ZrSnTe4, free-standing 2D crystal, +2% in-plane biaxial strain / DFT (PBE) / WF 5.4 eV
MoRhNi2 in P3m1 / SevenNet-0 (machine-learned potential) / elastic tensor component C44 46.03 GPa / Poisson's ratio (Hill) 0.409 / polycrystalline longitudinal elastic wave velocity vl 5.787 km s⁻¹ / transverse elastic wave velocity in the polycrystal 2.269 km s⁻¹ / Debye temperature from elastic constants 324.1 K
V8CP in P4/mmm, under 6 GPa pressure / DFT (PBE) / cell volume per atom 14 Å3/atom
InScN2 in P3m1, lattice fixed to that of InAlN2 / PET-OMat-S (machine-learned potential) / Voigt–Reuss–Hill shear modulus 31.66 GPa / E_VRH 90.79 GPa / elastic tensor component C11 294.1 GPa / elastic tensor component C12 213.7 GPa / elastic tensor component C13 193.9 GPa / elastic tensor component C33 278.0 GPa
Ga3AlAs4 in Cm, ε_biax = -3% in the (010) plane / MACE-MPA-0 (machine-learned potential) / cell volume per atom 23 Å3/atom
NiPtCu in P3m1 / DFT (PBEsol) / cell volume per atom 13 Å3/atom
WMoS2Se2 in Cm / PBE+D3(BJ) (remark: without LO-TO splitting) / top zone-centre optical mode 404 1/cm
ScAlB2N4 in P3m1 / SevenNet-0 (machine-learned potential) / elastic tensor component C11 257.5 GPa / elastic tensor component C12 173.1 GPa / elastic tensor component C13 133.4 GPa / elastic tensor component C33 517.5 GPa / elastic tensor component C44 -185.4 GPa
CdTiO2Cl2 in Pmm2 / PBE+D3(BJ) (remark: doubtful) / electron effective mass 1.02 m₀
Co2Ni2SnSi7 in Fmm2 / PET-OMat-S (machine-learned potential) / cell volume per atom 14 Å3/atom
FeNiHf2O6 in R3, +4.5% equibiaxial strain in (0001), other strain components zero / DFT (PBEsol) / largest on-site spin moment 3.709 μ_B / average in-plane stress (tensile positive) 17.51 GPa
6H-SiC in P63mc, relaxed from P63mc polymorph 2 / GW (G₀W₀@PBE) / calculated band gap 2.9 eV; vs measured: band gap 3.02 eV (6H, 0 K, indirect)